Simulation summary

AgH2SO5 [P-1], neutral Ag vacancy (V_Ag) (site 1 of 2), 36-atom simulation cell by r²SCAN → average outward breathing displacement of the defect's nearest neighbours 0.069 Å, max. displacement of host atoms 1.111 Å
Ca2Pt7GaSi3 [I-4m2], La dopant on a Ca site (La_Ca), sublattice concentration 1/4 by MACE-MPA-0 (machine-learned potential) → substitution energy -0.7 eV
InBi [P4/nmm] by rVV10 → DOS within ~0.4 eV of EF 0.406 states/eV per atom
Ca3Bi3As2PSeS2 [P1] by CAM-B3LYP → calculated energy band gap 3.7 eV